First-principles data

SrCd6Zn3Ag in P-6m2
functional: DFT (r2SCAN)
N(E) within ~0.4 eV of E$_{F}$: 0.333 states/eV per atom
alloy formation enthalpy from the P$\bar{6}$m2 parent compounds SrCd$_{6}$Zn$_{4}$ and SrCd$_{6}$Ag$_{4}$: 0.046 meV per atom

MgCd$_{7}$S$_{4}$Se$_{4}$ in P1, triclinic, substitutional In on the Cd site ($\mathrm{In_{Cd}}$) (site 2 of 7), 1 in 14
functional: mBEEF
theoretical maximum bandgap in the neighbourhood of the Fermi energy: 1.523 eV
theoretical E$_{LUMO}$ − E$_{HOMO}$: 0.000 eV

Au$_{4}$Ga$_{3}$Sn$_{3}$ in P3m1, trigonal, neutral Sn vacancy ($\mathrm{V_{Sn}}$) (site 3 of 3), 40-atom cell
functional: vdW-DF2
N(E) within ~0.4 eV of E$_{F}$: 0.363 states/eV per atom

UB12 in Fm-3m
functional: hybrid DFT (HSE06)
N(E) within ~0.4 eV of E$_{F}$: 0.188 states/eV per atom

MgGeSn$_{2}$O$_{6}$ in R3, rhombohedral, substitutional Pb on the Sn site ($\mathrm{Pb_{Sn}}$) (site 2 of 2), 1 in 8
functional: DFT (r2SCAN)
remark: doubtful: two programs disagree under PBEsol
theoretical maximum bandgap in the neighbourhood of the Fermi energy: 1.256 eV
theoretical E$_{LUMO}$ − E$_{HOMO}$: 1.256 eV

CaNi$_{4}$Ga$_{8}$ in C2/m, monoclinic
functional: DFT (r2SCAN)
N(E) within ~0.4 eV of E$_{F}$: 0.341 states/eV per atom

TiVC in I$\bar{4}$2d, tetragonal
functional: v2-sregTM
N(E) within ~0.4 eV of E$_{F}$: 0.554 states/eV per atom

MgIn2GeO6 in R3, P substituting for O (site 2 of 2), 1 in 24
functional: r2SCAN+rVV10
total magnetization of the cell: 1 Bohr magnetons
largest local spin magnetic moment μ$_{spin}$: 0.390 Bohr magnetons

Al$_{3}$Sc$_{6}$InGa$_{2}$N$_{12}$ in P$\bar{1}$, triclinic
functional: DFT (r2SCAN)
mass per unit volume: 5.118 g/cm^3
mean nearest-neighbour (NN) spacing: 2.137 Å
lattice parameter a: 6.147 Å
b-axis lattice constant: 6.227 Å
c lattice constant: 6.884 Å
average distance from In to its 6 nearest neighbors: 2.231 Å

Sr$_{2}$ZnWO$_{6}$ (100) in I4/m, tetragonal, 5.5 Å film
functional: HSE12s
theoretical band-gap energy: 4.79 eV

Pt$_{3}$Cu$_{2}$ in P4/m, tetragonal
functional: hybrid DFT (HSE06)
theoretical band-gap energy: 0.00 eV

LiC$_{2}$HO$_{2}$ (010) in P$\bar{1}$, triclinic, 9.4 Å film
functional: DFT-PBEsol
electron affinity: 3.34 eV

La$_{3}$GaO$_{6}$ in Cmc2$_{1}$, orthorhombic, substitutional S on the O site ($\mathrm{S_{O}}$) (site 1 of 4), 1 in 24
functional: DFT (r2SCAN)
energy of substitution: 2.74 eV

CaAlSiN$_{3}$ in P2$_{1}$, monoclinic
functional: PET-OMAD-S (machine-learned potential)
enthalpy of formation: -1.45 eV per atom

CaGaBSnO6 in R3
functional: DFT (r2SCAN)
mass per unit volume: 4.631 g/cm^3
mean nearest-neighbour (NN) spacing: 1.695 Å
lattice parameter a: 5.108 Å
c lattice constant: 15.96 Å
average distance from B to its 3 nearest neighbors: 1.401 Å
average distance from Ga to its 3 nearest neighbors: 1.754 Å

cubic Pt$_{3}$Al, substitutional Mn on the Pt site ($\mathrm{Mn_{Pt}}$), 1 in 24
functional: DFT-PBEsol
N(E) within ~0.4 eV of E$_{F}$: 0.529 states/eV per atom
spin polarisation near the Fermi level: 10.57 %
total magnetization of the cell: 4.036 Bohr magnetons
largest local spin magnetic moment μ$_{spin}$: 3.520 Bohr magnetons

Ca2LaIn9 in P4/mmm, Sr substituting for Ca, 1 in 4
functional: hybrid DFT (HSE06)
energy of substitution: 0.11 eV

Sc$_{4}$RhNi$_{2}$ (0001) in R$\bar{3}$m, rhombohedral, 14.4 Å film
functional: DFT (r2SCAN)
surface energy σ: 1.04 J/m2

HfTeSe$_{4}$ in P2/m, monoclinic
functional: r2SCAN+D3(BJ)
theoretical direct band gap: 0.962 eV

U$_{4}$Co$_{3}$PtSn$_{2}$ in Amm2, orthorhombic
functional: rVV10
net magnetization: 0.52 μB/atom

HfTi5N6 in P4/mmm
functional: r2SCAN+SOC
N(E) within ~0.4 eV of E$_{F}$: 0.406 states/eV per atom

CuAgCr$_{2}$Sn$_{2}$Se$_{8}$ in Imm2, orthorhombic
functional: PET-OMat-S (machine-learned potential)
enthalpy of formation: -0.40 eV per atom

Ti$_{2}$Ag in I4/mmm, tetragonal, substitutional Zn on the Ti site ($\mathrm{Zn_{Ti}}$), 1 in 18
functional: DFT-PBEsol
N(E) within ~0.4 eV of E$_{F}$: 0.773 states/eV per atom

Pd$_{6}$CuAl$_{2}$ (100) in Fmmm, orthorhombic, 4.0 Å film
functional: PET-OMAD-S (machine-learned potential)
surface energy σ: 1.71 J/m2